First-principles data

| Compound | Space group | Functional | Density of states within about 0.4 eV of the Fermi energy [states/eV per atom] |
|---|---|---|---|
| trigonal CSi3 | P3m1, No. 156 | rev-vdW-DF2 | 0.181 |